Simulation summary

When Ta3RhPt2 (P4/mmm) is calculated with PET-OMat-S (machine-learned potential), the bulk elastic modulus is 228 GPa.

We ran PBEsol on rhombohedral In2Ga3AsP4 (R3m, #160) and found that its bulk elastic modulus is 72 GPa.

When orthorhombic NbRuIrMo (Pmmm, #47) is calculated with PBEsol, the bulk elastic modulus is 292 GPa.

We ran MACE-MPA-0 (machine-learned potential) on tetragonal Co2Ni2GeSi (P4mm, #99) and found that its bulk elastic modulus is 175 GPa.

We ran PBEsol on monoclinic ZrMnAu4 (C2/m, #12) and found that its bulk elastic modulus is 154 GPa.

When ZrNiSi (I4/mmm) is calculated with PBEsol, the bulk elastic modulus is 170 GPa.

When orthorhombic Sc2HfS4 (Cmmm, #65) is calculated with SevenNet-0 (machine-learned potential), the bulk elastic modulus is 68 GPa.

When monoclinic InAlBP3 (Cm, #8) is calculated with PET-OMAD-S (machine-learned potential), the bulk elastic modulus is 92 GPa.

We ran PET-OMAD-S (machine-learned potential) on orthorhombic BaYAgS3 (Cmcm, #63) and found that its bulk elastic modulus is 55 GPa.

When tetragonal MgPtPd2 (P4/mmm, #123) is calculated with PBEsol, the bulk elastic modulus is 171 GPa.

When half-Heusler TiPdGe is calculated with HSE06, the bulk elastic modulus is 152 GPa.

We ran PET-OMat-S (machine-learned potential) on orthorhombic YAgSSe (Cmm2, #35) and found that its bulk elastic modulus is 58 GPa.

We ran PET-MAD-S 1.6 (machine-learned potential) on trigonal ordered Sn0.5Ge0.5Pb3 (P3m1, #156) and found that its bulk elastic modulus is 35 GPa.

We ran SevenNet-l3i5 (machine-learned potential) on Rb4Br2IClF4 (Amm2) and found that its bulk elastic modulus is 15 GPa.

When hexagonal ordered ScTe0.5Se0.5 (P6_3/mmc, #194) is calculated with PET-OMat-S (machine-learned potential), the bulk elastic modulus is 71 GPa.

When monoclinic Bi2SSeTe (P2_1/m, #11) is calculated with LDA, the bulk elastic modulus is 36 GPa.